Simulation summary

## low-cristobalite SiO2(101) carrying 4.9 single (non-geminal) silanols per nm², reaction O-H* + Ru(PhEt)(Et-chd) → O-Ru(Et-chd)(PhEt·H)* (Ru(PhEt)(Et-chd) = (1-ethyl-1,4-cyclohexadiene)(ethylbenzene)ruthenium), 1.63 nm² cell, gas at 10 Pa
transition-state theory on rev-vdW-DF2//r²SCAN+rVV10 results
remark: this method missed its lab check on sticking probabilities; a lower path may exist; the product can fall back, so it assumes a further step that takes 1 s; with estimated vibrations
log10(r_net / s⁻¹) per site at 150 °C, competing reactions neglected: -15.4
log10(r_net / s⁻¹) per site at 250 °C, competing reactions neglected: -15.4
log10(r_net / s⁻¹) per site at 350 °C, competing reactions neglected: -15.5
log10(r_net / s⁻¹) per site at 450 °C, competing reactions neglected: -15.5

## a-HfO2 (6.7 OH/nm²), dimethylbis(methylcyclopentadienyl)hafnium adsorbed on a full inhibitor layer of acetylacetone (enol) (bound by Hacac + OH* → C5H7O2* + H2O; 3.3 per nm²), 1.19 nm² cell
transition-state theory on optB88-vdW//r²SCAN+rVV10 results
remark: not checked against measurements; one patch of a glass that a learned potential made; with estimated vibrations
activation energy of non-dissociative desorption at 250 °C (Arrhenius): 0.84 eV
log10[k_des,mol (s⁻¹)] at 150 °C: 8.3
log10[k_des,mol (s⁻¹)] at 250 °C: 10.2
log10[k_des,mol (s⁻¹)] at 350 °C: 11.5